Simulation summary

crystal; space group; theory; result
rubidium barium indium sulfide RbBa₂InS₄; #40; DFT (r2SCAN); "ρ 4.35 g cm⁻³; decomposition energy (negative if stable) 83 meV atom⁻¹; crystal binding energy relative to isolated atoms 4.10 eV per atom"
lithium bismuth copper sulfide LiBi₂CuS₄; #63; r2SCAN+rVV10; "ρ 5.82 g cm⁻³; crystal binding energy relative to isolated atoms 3.43 eV per atom"
barium manganese palladium oxide Ba₈Mn₁₃Pd₃O₄₀; #10; r2SCAN+U; "ρ 5.79 g cm⁻³; decomposition energy (negative if stable) 3 meV atom⁻¹"
Rh₂TlBi intermetallic; #187; DFT (r2SCAN); "ρ 12.49 g cm⁻³; crystal binding energy relative to isolated atoms 3.88 eV per atom; DOS at the Fermi level 0.42 per eV per atom"
CrP4; C2/c; DFT (PBE); "ρ 3.89 g cm⁻³; crystal binding energy relative to isolated atoms 3.92 eV per atom; DOS at the Fermi level 0.16 per eV per atom"
Gd₈O₅N₄H₂; #160; DFT (r2SCAN); "ρ 8.28 g cm⁻³; decomposition energy (negative if stable) 87 meV atom⁻¹; crystal binding energy relative to isolated atoms 6.10 eV per atom"
Rb2BeF4; Pnma; r2SCAN+rVV10; "ρ 3.82 g cm⁻³; decomposition energy (negative if stable) -39 meV atom⁻¹; crystal binding energy relative to isolated atoms 4.63 eV per atom"
CsAuGa; Cmce; DFT (r2SCAN); "ρ 5.65 g cm⁻³; decomposition energy (negative if stable) 220 meV atom⁻¹; crystal binding energy relative to isolated atoms 2.44 eV per atom; DOS at the Fermi level 0.35 per eV per atom"
Be₃ScO₃(BO₃); #146; DFT (r2SCAN); "ρ 3.10 g cm⁻³; crystal binding energy relative to isolated atoms 6.46 eV per atom"
Zr₄Au₃Al₉ intermetallic; #155; DFT (r2SCAN); "ρ 7.18 g cm⁻³; decomposition energy (negative if stable) 23 meV atom⁻¹; crystal binding energy relative to isolated atoms 4.69 eV per atom; DOS at the Fermi level 0.25 per eV per atom"
cesium beryllium fluoride CsBeF₃; #62; DFT (r2SCAN); "ρ 3.62 g cm⁻³; decomposition energy (negative if stable) -1 meV atom⁻¹; crystal binding energy relative to isolated atoms 4.81 eV per atom"
barium tantalum niobium oxide BaTaNbO₆; #162; DFT (PBE); "ρ 5.86 g cm⁻³; decomposition energy (negative if stable) -4 meV atom⁻¹; crystal binding energy relative to isolated atoms 6.91 eV per atom"